DFT results

Q: What does DFT-PBEsol give for the band of the Si-O stretch of O bonded to Hf and Si (mixed with the Hf-O stretch of O bonded to Hf and Si; one mode per cell) at the reacting site after the step O-H* + HfBr4 → O-HfBr3* + HBr on α-cristobalite SiO2(101) with 4.9 single silanols per nm² (1.6 nm² cell) (remark: not checked against measurements; the product may have lower forms; rough, from few k-points)?
A: The in-plane IR intensity per cell (x + y) is 280 km/mol.

Q: What does DFT-r2SCAN give for an In atom (with a share of the trapped electrons; neighbours O at 2.10, 2.19, 2.22 and 2.27 Å; nearest metal Ga at 2.71 Å; 1.64 Å from the defect) at an O vacancy holding one H (charge -1; as H on metal; the missing O was bonded to 1 In and 2 Ga; nearest metals Ga at 1.6 Å, In at 1.6 Å, Ga at 2.2 Å, In at 3.1 Å and Ga at 3.6 Å) in amorphous InGaZnO4 (cooled at 3 K/ps) (remark: a learned potential made the glass; metals trap two of the electrons, and in HSE06 such forms are almost never as stable as charge +1)?
A: The additional s electron count in the atom's sphere compared with its defect-free value is 0.11.

Task: estimate the transition-state theory on optB88-vdW//r2SCAN+rVV10 result for the reaction N-H* + HfCp2Me2 → N-Hf(C5H5)2Me* + CH4 (HfCp2Me2 = bis(cyclopentadienyl)dimethylhafnium) at a full inhibitor layer of butanal (bound by butanal → C4H8O*; 0.9 per nm²) on amorphous Si3N4 with surface densities of 4.3 NH2 and 4.3 NH per nm² (in-plane cell area 1.16 nm², pressure of the gas 10 Pa) (remark: not checked against measurements; its edge-sharing tetrahedra may be unusually reactive; one patch of a glass that a learned potential made; the slab has a lower form; with estimated vibrations).
Answer: Arrhenius activation energy referenced to the adsorbed state at 250 °C 0.86 eV, log10 of the forward rate constant from the adsorbed state (s⁻¹) at 250 °C 2.6, common logarithm of the rate coefficient for the reverse process (per second) at 250 °C -7.3, base-10 logarithm of the product desorption rate constant in s⁻¹ at 250 °C 12.7 and log10 of the reaction probability per impingement at T = 250 °C -5.7

Q: What does DFT-r2SCAN give for interstitial H neighboring Si substituting for Hf (H_{i}–Si_{Hf}) in monoclinic HfO2 (charge +1, C1 symmetry, atom: the defect's H, with 1 O and 1 Hf as neighbours)?
A: The bond angle θ(O-H-Hf) is 60 deg, the H...O separation to the closest acceptor toward which the O-H bond is directed is 1.73 angstrom, the O···O distance to the nearest acceptor that the O–H bond points toward is 2.72 angstrom and the O-H···O angle to the nearest acceptor that the O-H bond points toward is 176 deg.

Q: What does DFT-r2SCAN give for cleavage along a (111) plane doped with Bi at Si sites in cubic Si (Fd-3m, cubic) (Γ_Bi = 1.95 nm⁻² (1 per 4 primitive 2D cells), cell charge q = 0, cleaved between atomic planes spaced by 2.36 Å)?
A: The rigid-body separation energy E_sep at a crack opening of 0.25 Å is 0.218 J/m^2, the rigid-body separation energy E_sep at a crack opening of 0.45 Å is 0.557 J/m^2, the rigid-body separation energy E_sep at a crack opening of 0.56 Å is 0.761 J/m^2, the rigid-body separation energy E_sep at a crack opening of 0.65 Å is 0.928 J/m^2, the rigid-body separation energy E_sep at a crack opening of 0.9 Å is 1.370 J/m^2 and the rigid-body separation energy E_sep at a crack opening of 1.4 Å is 2.068 J/m^2.